DFT results

With r²SCAN, we obtain for the (100) surface of MgPd6Sb in Fm-3m a surface energy γ of 1.47 J/m^2. With r²SCAN+rVV10, we obtain for a (114) slab of ordered Mg$_{0.5}$Cd$_{0.5}$Te$_{0.75}$Se$_{0.25}$ in P$\bar{4}$m2, no. 115 a surface energy γ of 0.43 J/m^2. Calculations on a (110) slab of bcc Mo with r²SCAN yield a surface energy γ of 3.04 J/m^2. Experiment gives Mo (bcc, Im-3m) a mean surface energy of 2.2 J/m². Calculations on the (01-12) surface of TiRhZn in P-3m1 with r²SCAN yield a surface energy γ of 1.84 J/m^2. With r²SCAN, we obtain for a (211) slab of Hf$_2$Be$_2$Ga in P4/mbm, no. 127 a surface energy γ of 2.31 J/m^2. Calculations on a (105) slab of CaCo$_2$Si$_3$ in I4/mmm, no. 139 (non-spin-polarized) with r²SCAN yield a surface energy γ of 1.52 J/m^2. Calculations on the (110) surface of HfTiRu2 in P4/mmm with r²SCAN yield a surface energy γ of 2.60 J/m^2. Calculations on a (017) slab of ZrTa$_2$B$_4$ in Immm, no. 71 with r²SCAN yield a surface energy γ of 3.47 J/m^2. With r²SCAN, we obtain for the (100) surface of YNiSb in F-43m (no spin) (remark: may be polar) a surface energy γ of 1.31 J/m^2. With r²SCAN, we obtain for a (112) slab of Nb$_4$As$_3$ in Cmcm, no. 63 a surface energy γ of 1.67 J/m^2. Calculations on a (010) slab of Tb$_2$Ni$_2$Sn in Immm, no. 71 (non-spin-polarized) with r²SCAN yield a surface energy γ of 1.28 J/m^2. With r²SCAN, we obtain for a (112) slab of La$_2$Ni$_4$SnSb$_3$ in P$\bar{4}$m2, no. 115 (non-spin-polarized) a surface energy γ of 0.95 J/m^2.